* Fe$_{3}$RuSi$_{4}$ (R3), -0.5% biaxial strain in the (0001) plane: PBEsol cell length a 6.305 Å, c 7.811 Å, calculated density 7.056 g/cm3, average nearest-neighbor distance 2.277 Å, shortest Si–neighbor distance in the first coordination shell 2.265 Å, longest Si bond length in the first coordination shell 2.862 Å
* AgHF$_{2}$ (R$\bar{3}$m): PBEsol+D3(BJ) ΔH$_{f}$ -1.2 eV atom⁻¹
* PdNi7Ge7Si (Pm), +1.6% biaxial strain in the (001) plane: PBE electronic density of states near the Fermi level (within about 0.4 eV) 0.341 states/eV per atom, ΔE vs. the undeformed cell 4.505 meV atom⁻¹, average in-plane normal stress (+ tensile, − compressive) 3.085 GPa
* InGaS2, sheet, +0.5% uniaxial strain along a shortest lattice vector: PBEsol E$_{vac}$ − E$_{CBM}$ 4.4 eV
* Mo$_{3}$Nb (Cmmm): PBEsol electronic density of states near the Fermi level (within about 0.2 eV) 0.508 states/eV per atom, average band velocity magnitude at E$_{F}$ 7.185 10⁵ m/s
* H$_{3}$TeCCl$_{3}$ (P2$_{1}$/c), -2% uniaxial strain along [010]: PET-MAD-S 1.6+D3(BJ) (machine-learned potential) ΔE vs. the undeformed cell 0.144 meV atom⁻¹, applied uniaxial stress (σ > 0 for tension) -0.145 GPa
* Ge$_{3}$Hf$_{3}$N$_{8}$ (P$\bar{6}$): PBE calculated density 6.844 g/cm3, average nearest-neighbor distance 1.921 Å, cell length a 8.595 Å, c 3.282 Å, average distance from the Hf site to its 4 nearest neighbors 2.037 Å
* CdMnCl$_{4}$, free-standing 2D crystal, on the lattice of MgCdCl4: HSE06 computed energy gap 4.7 eV
* AuNa$_{3}$H$_{4}$O$_{4}$ (Cm): HSE06@PBE computed energy gap 1.3 eV
* PdPtSi (P6$_{3}$/mmc): PBE (remark: doubtful) c 5.796 Å
* BiPtLu (F$\bar{4}$3m), on the lattice of LaPtBi: PBE average nearest-neighbor distance 3.017 Å, average distance from the Lu site to its 4 nearest neighbors 3.017 Å
* 1T-WTe$_{2}$: WC (remark: doubtful: it includes the strain energy of another functional's geometry) ΔH$_{f}$ 0.1 eV atom⁻¹ [expt.: WTe2 (Pmn21): formation enthalpy = -38 kJ/mol (single crystal, 298.15 K, fluorine combustion calorimetry)]
* ZrHfGe$_{2}$O$_{8}$ (C222): PBE calculated density 5.906 g/cm3, average nearest-neighbor distance 1.951 Å, cell length a 5.452 Å, cell parameter along the b axis 10.27 Å, c 5.453 Å, average distance from the Ge site to its 6 nearest neighbors 1.949 Å
* SnSi$_{3}$Ge$_{4}$ (Pmm2), +2% biaxial strain in the (001) plane, other dimensions held: PBE average nearest-neighbor distance 2.489 Å, shortest Sn–neighbor distance in the first coordination shell 2.640 Å, longest Sn bond length in the first coordination shell 2.678 Å
* In$_{4}$N$_{3}$As (Pmm2), at 5 GPa: TPSS mean atomic volume 18 Å³/atom
* MoWTe$_{4}$ (P2$_{1}$/m), +2.4% biaxial strain in the (001) plane, other dimensions held: rVV10 (remark: doubtful) ΔE vs. the undeformed cell 14.52 meV atom⁻¹
* CdMg$_{3}$O$_{4}$ (Pm$\bar{3}$m), -2% biaxial strain in the (001) plane: GLLB-SC computed minimum direct band gap 4.863 eV
* P$_{2}$Se$_{3}$ (P2$_{1}$/c), on the lattice of As2Se3: HSE06@PBE computed energy gap 2.0 eV
* Cr$_{2}$NaKSe$_{4}$ (C2/m), no spin: SCAN E − E(FM start) 2082 meV per Cr atom
* ZrTe2 (P-3m1): r2SCAN+D3(BJ) mean atomic volume 31 Å³/atom
* MnS$_{2}$ (Pnnm): r²SCAN (remark: not the ground state) largest atomic spin magnetic moment 1.164 μ_B [expt.: MnS2 (Pa-3): ordered moment = 5 μB (for Mn, 4.2 K)]
* AlGa$_{7}$N$_{8}$ (P3m1), +2% biaxial strain in the (0001) plane: HSE06@PBE computed minimum direct band gap 3.131 eV
* NiFe$_{3}$B$_{2}$ (Fmm2): PBE electronic density of states near the Fermi level (within about 0.2 eV) 0.702 states/eV per atom, spin polarisation in the vicinity of the Fermi level -15.09 %, largest atomic spin magnetic moment 2.022 μ_B
* SnZnN$_{2}$ (R3m), at 6 GPa: PBEsol mean atomic volume 13 Å³/atom